First-principles data

r2SCAN run on MgLaSn [P4/nmm], (100) facet, 4.6 Å film finished: mean NN distance = 3.009 Å, extent of the slab's atomic coordinates along the surface normal = 2.616 Å, shortest interatomic contact = 2.915 Å
HSE06 run on sodium carbide [Immm], (010) facet, 13.5 Å film finished: mean NN distance = 1.907 Å, extent of the slab's atomic coordinates along the surface normal = 11.74 Å, shortest interatomic contact = 1.250 Å
r2SCAN+SOC run on Cu3Sn [P63/mmc], Sb_Cu center, 1 in 18 finished: DOS near E_F (about ±0.4 eV) = 0.271 states/eV per atom
r2SCAN run on CdZnGeO4 [Cm], N_O center (site 4 of 8), 6.25% N finished: total magnetic moment per cell = 1 μB, maximum local spin moment = 0.569 μB
MS-B86bl run on WSn3S4Se4 [R3m], neutral V_Sn center, 48-atom cell finished: DOS near E_F (about ±0.4 eV) = 0.312 states/eV per atom
r2SCAN+rVV10 run on NbMo2Se2Te4 [P3m1], neutral Mo vacancy (site 2 of 2), 36-atom cell finished: average nearest-neighbor outward relaxation at the defect site = -0.064 Å, maximum host-atom displacement Δr_max = 0.091 Å
PET-OMat-S (machine-learned potential) run on Si4Sn3Ge [P-43m] finished: G_VRH = 37.55 GPa, E_VRH = 92.15 GPa, elastic modulus C11 = 92.49 GPa, elastic modulus C12 = 38.11 GPa, elastic modulus C44 = 46.63 GPa, ν_H = 0.227
HSE06 run on Rb2CdCl2Br2 [I4/mmm], (100) facet, 10.4 Å film finished: surface formation energy = 0.15 J/m2
PBEsol run on BaPt2As2 [I4/mmm], neutral V_As center (4-fold site), 30-atom cell, from the pure elements finished: ΔE_f = 1.51 eV
r2SCAN+D3(BJ) run on molybdenum ditelluride [P21/m], two-dimensional (2D) nanosheet, 2 layers finished: mean NN distance = 2.733 Å, out-of-plane distance between the outermost atoms = 11.21 Å, average interlayer distance d = 7.106 Å
SevenNet-0 (machine-learned potential) run on MgZrNi2 [Fm-3m], (110) facet, 4.4 Å film finished: surface formation energy = 1.20 J/m2
PBEsol run on Zr2S3 [R-3], neutral V_Zr center (site 1 of 3), 40-atom cell, Zr-rich finished: ΔE_f = 2.69 eV